Compound; Space group; System; Functional; Remark; Result
IrPtGe; F-43m; neutral Ge-on-Pt antisite, 24-atom cell, from the pure elements; PET-MAD-S 1.6 (machine-learned potential); -; defect formation energy 2.12 eV
NbRhCu4; F-43m; -; r²SCAN; -; lattice constant a 6.727 angstrom
AuAl; Pnma; (100) surface, 12.4 Å film; HSE; -; WF 4.33 eV
Pd12CuSb3; #123; point defect Sb_Pd (q = 0) (site 4 of 5), 32-site supercell, all Δμ = 0 relative to the elemental phases; r²SCAN; -; defect formation energy -0.01 eV
LaY3Ga4; #123; -; MS-PBEl; -; density of states N(E) averaged over approximately EF ± 0.4 eV 0.508 states/eV per atom
Li2HOCl; #99; point defect V_Li (q = 0), 40-site supercell; vdW-DF2; -; "total magnetization of the cell 0.999 μB; largest atomic spin magnetic moment 0.236 μB"
CsNiC2N2Br; I4/mmm; neutral N vacancy, 28-atom cell, from the pure elements; LDA; doubtful: it includes the strain energy of another functional's geometry; defect formation energy 5.47 eV
Ag4Al7; C2/m; (001) surface, 19.7 Å film; GGA-PBEsol; -; density of states N(E) averaged over approximately EF ± 0.2 eV 0.330 states/eV per atom
HfZr2TaSe8; #10; -; r2SCAN+D3(BJ); -; "lattice constant a 6.406 angstrom; cell parameter along the b axis 3.690 angstrom; unit cell dimension c 12.39 angstrom"
Cs2MgI4 (100); #139; film 11.6 angstroms in thickness; HSE03; -; ionisation energy 5.63 eV
Co2NiCu3 (11-20); #156; film 3.7 angstroms in thickness; r²SCAN; -; "density of states N(E) averaged over approximately EF ± 0.2 eV 0.621 states/eV per atom; spin polarization near EF -61.49 %; largest atomic spin magnetic moment 2.148 μB"
FrRbMnF5; #47; point defect Ge_Mn, substitution level 1/4; r²SCAN; doubtful: the cell isn't fully relaxed; ΔE_sub 1.52 eV
BaMgAuAg; #160; -; r²SCAN; -; "density of states N(E) averaged over approximately EF ± 0.2 eV 0.504 states/eV per atom; mean Fermi speed 6.149 10⁵ m/s"
MnWO4; #63; point defect O_i (q = 0), 36-site supercell; GGA-PBEsol; not the ground state; "total magnetization of the cell 28 μB; largest atomic spin magnetic moment 4.062 μB"
InGaZnO4; #160; point defect Fe_Ga, substitution level 1/7; r2SCAN-L; -; "total magnetization of the cell 3.002 μB; largest atomic spin magnetic moment 2.628 μB"
CaLaCuGa (110); #216; film 7.7 angstroms in thickness; LDA; -; density of states N(E) averaged over approximately EF ± 0.2 eV 0.673 states/eV per atom